Simulation summary

According to DFT (PBEsol), S substituting for O (5-fold site) in Sr2MgTeO6 (C2/m) (1 in 24) has a substitutional energy of 3.9 eV.
According to DFT-LDA, Zn substituting for Ni (site 7 of 7) in IrNi7GeSi7 (Pm) (1 in 14) (remark: doubtful: it includes the strain energy of another functional's geometry) has a substitutional energy of 1.9 eV.
At the r2SCAN meta-GGA level, Ge substituting for Ga (site 1 of 2) in CaGa4O7 (C2/c) (1 in 8) shows a substitutional energy of 2.6 eV.
According to rev-vdW-DF2, As substituting for S (site 7 of 7) in W3SnS7Se (P3m1) (1 in 21) (remark: doubtful: it includes the strain energy of another functional's geometry) has a substitutional energy of 2.1 eV.